[HSE] a Ge dangling bond (backed by two Si and one Ge) near the interface of SiO2 on relaxed Si0.5Ge0.5(001), 0.6 Å into the Si0.5Ge0.5 from interface 2 (remark: one site in one model; shallow levels aren't counted): preferred charge state in the p-type limit (Fermi level at the Si0.5Ge0.5 VBM) = 0.00 e, thermodynamically stable charge state at E_F = E_CBM in Si0.5Ge0.5 = -1 e
[ωB97M-V/SMD//B3LYP-D4] second transition state in the aqueous oxidation of the Si-Si bond of Si(AsH2)(SiH3)(OH)-SiH3 (a cluster model of silicon with arsenic) by H2O2, 3 further explicit waters, etchant at 1 mol/L, multistep oxidation; at this point: H transfer: Si-Si WBO (bond to leaving group) = 0.91, q_IAO(central Si) = 0.79 e, leaving Si atom charge (IAO) = 0.34 e
[GGA-PBEsol] bare Ru(0001), band of the antisymmetric C-H stretch of CH3 bonded to N (the highest in wavenumber of 3 such; 2 modes per cell) at the reacting site after the step Ta(NMe2)5 → Ta(NMe2)4* + NMe2*, 1.0 nm² cell (remark: not checked against measurements; another conformer than in r2SCAN+rVV10; the product may have lower forms): surface-normal component of the infrared intensity per cell = 0.6 km/mol
[r²SCAN] hexagonal NbN (niobium nitride) (P-6m2), vacancy-assisted tin migration, substitutional on the Nb site, paired with V_Nb (remark: not checked against measurements; activation energies built on it missed their lab check): E_m in the (001) plane = 3.22 eV, E_m (3D), upper bound = 3.41 eV, energy of the highest solute–vacancy exchange transition state above the lowest-energy solute–vacancy pair = 1.17 eV
[PBEsol ΔSCF on r2SCAN geometries] wurtzite GaN (P63mc), Ca on Ga's site next to interstitial Li, charge 0, atom: Ca with 4 N at 2.22 to 2.24 Å, part of the defect (remark: such values missed their lab check, which had only other elements): Ca 2p XPS chemical shift vs. Ca on the Ga site (q = -1) = 0.41 eV
[ωB97X-D3(BJ)] gas-phase silylation of the 1,5-cyclooctadiene complex Pt(CH3)2(cod) with SiH2Cl2 to Pt(SiHCl2)(CH3)(cod) + CH4, cod: 1,5-cyclooctadiene: entropy of the singlet transition state for step 1 of 2 relative to the separated reactants at 298 K and 1 bar = -190.5 J/(mol K), change in zero-point energy from the free reactants to the transition state of step 1 of 2 on the singlet surface = 6.1 kJ/mol
[GGA-PBEsol] hydroxyl-covered (0001) face of alpha-Al2O3 with 15.3 bridged OH groups/nm², band of the C-H stretch of CH2 bonded to two C (the higher in wavenumber of 2 such; one mode per cell) at the reacting site after the step Ru(chd)(CO)3 → Ru(chd)(CO)2* + CO (chd = 1,3-cyclohexadiene), 1.4 nm² supercell (remark: such values missed their lab check in r2SCAN+rVV10; the product may have lower forms): harmonic frequency = 2981 cm-1
[detailed balance with unit sticking on r2SCAN+rVV10//rev-vdW-DF2] CH2NH adsorbed on Al/Cu-terminated η2-CuAl(001) (axes b < c < a) (remark: the same calculation in rev-vdW-DF2 missed its lab check on binding energies): log10 of the rate constant for desorption in s⁻¹ at 200 °C = -4.9, log10 of the rate constant for desorption in s⁻¹ at 300 °C = -1.0, log10 of the rate constant for desorption in s⁻¹ at 400 °C = 1.8
[binary-encounter-Bethe (BEB) theory on G0W0 levels//ωB97X-D3(BJ)] gaseous Sc(MeCp)3, name: tris(methylcyclopentadienyl)scandium (remark: not checked against measurements): maximum of the total ionization cross section σ_ion(E) for electron collisions = 50.7 Å², electron kinetic energy at the ionisation cross-section peak (E_peak) = 70 eV
[HSE06 on r2SCAN geometries] amorphous 10:1:1 indium-gallium-zinc oxide, O atom (bonded to 4 In; 2.93 Å from the defect) at an O vacancy holding one H (charge +1; as H on metal; the missing O was bonded to 2 In and 1 Ga; nearest metals In at 1.8 Å, In at 2.2 Å, Ga at 2.8 Å, In at 3.2 Å and In at 3.6 Å) (remark: such values missed their lab check; a learned potential made the glass): nuclear quadrupole coupling constant C_Q of ¹⁷O = -1.89 MHz
[r2SCAN ΔSCF on r2SCAN+rVV10 geometries] bare hexagonal La2O3(0001), O atom (in OH; bonded to H, and to 2 La of the surface; accepting an H bond from O) of reacted H2O2 (split into 2 × OH (on La)), coverage 0.83 per nm² (remark: its lab check passed, but had no case like this; other products may be lower; a little less sure, as it converged slowly): binding energy E_b of the oxygen 1s level with respect to the vacuum level of the surface without adsorbates (calibrated to one measured line) = 535.15 eV
[PBEsol ΔSCF on r2SCAN+rVV10 geometries] Ir(111) surface with a 1/4 ML (2×2) oxygen overlayer in fcc hollow sites, Cl atom (bonded to Ir of the surface) of reacted NbCl5 (split into Cl4Nb (on Ir and O) and Cl (on Ir)), θ = 0.98 nm⁻² (remark: its lab check passed, but had no case like this; other products may be lower): Cl 2p3/2 core-level binding energy (CLBE, Fermi-level reference, aligned to one measured peak) = 196.97 eV